DFT results

DFT (r2SCAN) gives SnPtPdSc [F-43m, cubic] a L* of 74, a CIELAB a* of 9, a yellowness (b*) of 15 and a CIE 1976 a,b chroma of 18.

r2SCAN+rVV10 predicts that TaSe$_3$ [Pmmn, orthorhombic] has a L* of 65, a CIELAB a* of 1, a yellowness (b*) of -1 and a CIE 1976 a,b chroma of 1.

DFT (r2SCAN) predicts that Sn$_3$Ir$_2$Ca$_2$ [C2/m, monoclinic] has a L* of 74, a CIELAB a* of 0.00, a yellowness (b*) of 3 and a CIE 1976 a,b chroma of 3.

DFT (r2SCAN) gives GaCuPt$_6$ [P4/mmm, tetragonal] a L* of 84, a CIELAB a* of -1, a yellowness (b*) of 4 and a CIE 1976 a,b chroma of 4.

DFT (r2SCAN) gives Y3Cu3Ga [C2/m] a L* of 81, a CIELAB a* of -1, a yellowness (b*) of 18 and a CIE 1976 a,b chroma of 18.

r2SCAN+rVV10 predicts that Pt$_4$SrBa$_2$Sb$_3$ [P-4m2, tetragonal] has a L* of 72, a CIELAB a* of 4, a yellowness (b*) of 6 and a CIE 1976 a,b chroma of 7.

DFT (r2SCAN) gives Ir$_4$NbY$_2$Si$_3$ [P-4m2, tetragonal] a L* of 72, a CIELAB a* of 4, a yellowness (b*) of -2 and a CIE 1976 a,b chroma of 5.

DFT (r2SCAN) gives Al$_2$Ta [Pnma, orthorhombic] a L* of 77, a CIELAB a* of 2, a yellowness (b*) of 0.00 and a CIE 1976 a,b chroma of 2.

DFT (r2SCAN) predicts that Pd$_2$MgBa [Pmmn, orthorhombic] has a L* of 75, a CIELAB a* of -1, a yellowness (b*) of 9 and a CIE 1976 a,b chroma of 10.

DFT (r2SCAN) gives SrLaPtAu [Amm2] a L* of 67, a CIELAB a* of -2, a yellowness (b*) of -9 and a CIE 1976 a,b chroma of 9.

DFT (r2SCAN) gives AuPd$_2$Mg$_2$ [C2/m, monoclinic] a L* of 81, a CIELAB a* of 3, a yellowness (b*) of 9 and a CIE 1976 a,b chroma of 10.

DFT (r2SCAN) predicts that SnPt$_5$Mn [P4/mmm, tetragonal] has a L* of 83, a CIELAB a* of -1, a yellowness (b*) of -1 and a CIE 1976 a,b chroma of 1.

DFT (r2SCAN) gives ordered Mg$_{0.5}$Zn$_{0.5}$Ga$_3$ [P4/mmm, tetragonal] a L* of 90, a CIELAB a* of -1, a yellowness (b*) of -1 and a CIE 1976 a,b chroma of 2.

DFT (r2SCAN) gives IrV$_2$N [R3m, rhombohedral] a L* of 85, a CIELAB a* of -1, a yellowness (b*) of -1 and a CIE 1976 a,b chroma of 2.

DFT (r2SCAN) gives SrZn6Al4 [P-6m2] a L* of 91, a CIELAB a* of -1, a yellowness (b*) of 1 and a CIE 1976 a,b chroma of 1.

DFT (r2SCAN) gives ScY$_3$ [P-6m2, hexagonal] a L* of 79, a CIELAB a* of 0.00, a yellowness (b*) of 0.00 and a CIE 1976 a,b chroma of 0.00.